Simulation summary

Within DFT (PBEsol), GaInO3 in R32 is found to have a mean electron effective mass of 0.18 electron masses.
Within PBE+D3, Cs2SnI6 in Fm-3m (-0.5% biaxial strain in the (110) plane) is found to have a calculated smallest direct gap of 0.234 eV.
Within DFT (PBE), In2GaAl2P5 in Cm is found to have a volume of 22.9 Å³ per atom.
NbSi in Cmmm was studied in r2SCAN meta-GGA, where its calculated band gap equals 0.00 eV.
Within r2SCAN meta-GGA, Co4YB in P6/mmm (no spin) is found to have a density of states within about 0.4 eV of the Fermi level of 1.348 states/eV per atom.
GaInMgO4 in R3m (on the lattice of CdInGaO4) was studied in DFT (PBEsol), where its calculated band gap equals 1.54 eV.
When Cu (Fm-3m) is measured, the shear modulus is 46.4 GPa (polycrystal, 293 K, annealed electrolytic copper), the Young's modulus is 117 GPa (hard temper), the C11 is 169 GPa (cubic, single crystal, 298 K, adiabatic), the C12 is 123 GPa (fcc, single crystal, 298 K) and the C44 is 75 GPa (from elastic measurements). Cu in Fm-3m was studied in GFN1-xTB (tight binding), where its shear modulus (Hill average) equals 17.89 GPa, its Young's modulus (Hill average) equals 49.58 GPa, its elastic constant C11 equals 86.84 GPa, its elastic constant C12 equals 64.76 GPa and its elastic constant C44 equals 24.73 GPa.
As measured, TaNaO3 (Pm-3m) has a = 3.89 Å (E2_1 (perovskite type)). As measured, TaNaO3 (Pnma) has a density of 7.127 g/cm³ (single crystal). Within DFT (PBE), cubic perovskite TaNaO3 is found to have a density of 6.634 g/cm³, a mean distance to the nearest neighbour of 2.155 Å, a lattice constant a of 3.980 Å and a mean distance from the Na site to its 12 nearest neighbours of 2.814 Å.
Within DFT (PBE), Pb4Au in Ccce (+5.4% shear strain between [100] and [001]) is found to have a density of states within about 0.2 eV of the Fermi level of 0.464 states/eV per atom.
Within DFT-LDA, CdSiSeTe2 in R3m (remark: without LO-TO splitting) is found to have a highest zone-center phonon frequency of 358 cm⁻¹.
Within DFT (PBE), MoW2O9 in Cmmm is found to have a formation energy of -2.05 eV per atom.
MoNbS4 in P-6m2 (+2% biaxial strain in the (0001) plane) was studied in PBE+D3(BJ), where its lattice constant a equals 3.291 Å, its lattice constant c equals 11.91 Å, its density equals 4.713 g/cm³, its mean distance to the nearest neighbour equals 2.448 Å, its shortest distance from Mo to its first shell of neighbours equals 2.432 Å and its longest distance from Mo to its first shell of neighbours equals 2.432 Å.